WMoCo6 in P-6m2, No. 187, +0.5% equibiaxial strain in (0001) by DFT-PBEsol => cell volume per atom 11 Å3/atom
Cs2Cd2Cl3Br3 in P-6m2, +2% biaxial strain in the (10-10) plane by DFT-PBE => cell volume per atom 36 Å3/atom
GaAl3AsSb3 in Cm, No. 8, +1% equibiaxial strain in (100) by DFT (LDA) => cell volume per atom 27 Å3/atom
CoCuIn3 in P3m1, No. 156, +2% equibiaxial strain in (11-20) by MACE-MPA-0 (machine-learned potential) => cell volume per atom 19 Å3/atom